BEEF-vdW predicts that Sc2Se3 (space group Fddd) (+3% uniaxial strain along [001]) (remark: doubtful) has an electron effective mass of 0.49 mₑ.
HSE gives hexagonal Li2NbVS4 (space group P-6m2) an electron effective mass of 0.55 mₑ.
HSE gives trigonal Ca3Mg6BiSb2As3 (space group P31m) (remark: doubtful) an electron effective mass of 0.33 mₑ.
r²SCAN gives Cd6S5Se (space group R3m) (at 2 GPa) an electron effective mass of 0.14 mₑ.
MS2 gives tetragonal BaSrZr2O6 (space group P4/mmm) an electron effective mass of 0.50 mₑ.
r²SCAN predicts that hexagonal LiBa2CuP2 (space group P-6m2) has an electron effective mass of 0.52 mₑ.
r²SCAN predicts that MgZnO2 (space group Cm) (+0.8% biaxial strain in the (001) plane) has an electron effective mass of 0.29 mₑ.
AK13 gives tetragonal SrPbW2O8 (space group I-4) an electron effective mass of 1.92 mₑ.
r²SCAN predicts that monoclinic CsIBr6 (space group C2/m) (remark: doubtful) has an electron effective mass of 0.37 mₑ.
LDA predicts that SnPbMg2Se2Te2 (space group P3m1) has an electron effective mass of 0.32 mₑ.
LAK gives rhombohedral CsKInBi (space group R3m) (under 1.5 GPa) an electron effective mass of 0.48 mₑ.
optB88-vdW gives tetragonal KAlSiO4 (space group I-4) (biaxially strained by -1.5% in the (001) plane, cell otherwise fixed) an electron effective mass of 0.50 mₑ.
BLYP gives orthorhombic BaSrHfS4 (space group Cmmm) (biaxially strained by +1% in the (001) plane) (remark: doubtful) an electron effective mass of 0.26 mₑ.
LAK gives AgInSe2 (space group P42/m) (+1% uniaxial strain along [100], other dimensions held) an electron effective mass of 0.42 mₑ.
GGA-PBEsol predicts that cubic Fr2PdF6 (space group Fm-3m) has an electron effective mass of 3.51 mₑ.
HSE06+D3 gives triclinic C12H4F4Cl2Se2 (space group P-1) (-1.5% [010] uniaxial strain, lateral dimensions fixed) an electron effective mass of 3.31 mₑ.